Simulation summary

Formula & Space group & Method & Energy relative to the composition-weighted average of SrZrO$_{3}$ and SrHfO$_{3}$ in their C2/m forms [meV atom⁻¹] \\
\hline
monoclinic Sr$_{2}$HfZrO$_{6}$ & Cm, monoclinic & SCAN+rVV10 & 0.453 \\